Simulation summary

cubic YGaO3 [Pm-3m, #221] by rSCAN -> effective mass of electrons 0.52 mₑ
monoclinic C7H5IO2 [P21, #4], at 1.5 GPa by HSE06+D3(BJ) (remark: doubtful) -> effective mass of electrons 3.42 mₑ
C5H4N2O3S2 [P-1], at 1 GPa by r2SCAN+rVV10 -> effective mass of electrons 2.06 mₑ
triclinic BaLi2GeSSe3 [P1, #1] by LDA -> effective mass of electrons 0.40 mₑ
monoclinic Pb6Zn4Se4TeS5 [Pm, #6] by PBEsol -> effective mass of electrons 0.21 mₑ
trigonal Hf2Sn3S6Se4 [P3m1, #156] by HSE06+D3 -> effective mass of electrons 0.52 mₑ
triclinic C6Al2Cl10N2S4 [P-1, #2], at 3 GPa by rVV10 (remark: doubtful) -> effective mass of electrons 2.00 mₑ
C26H10N4Se4 [P-1] by rVV10 (remark: doubtful: the gap is so narrow that the bands may be inverted) -> effective mass of electrons 1.44 mₑ
tetragonal Li2TlGaSe4 [I-42m, #121], +4.5% shear strain between [001] and [110] by r2SCAN -> effective mass of electrons 0.16 mₑ
Sr4TeSe3 [I4/mmm] by PBEsol -> effective mass of electrons 0.36 mₑ
triclinic Sn6H16O4P2 [P-1, #2], +0.75% biaxial strain in the (100) plane by optB88-vdW -> effective mass of electrons 0.57 mₑ
orthorhombic GeSSe [Ima2, #46], on the lattice of SiSSe by optB88-vdW -> effective mass of electrons 0.51 mₑ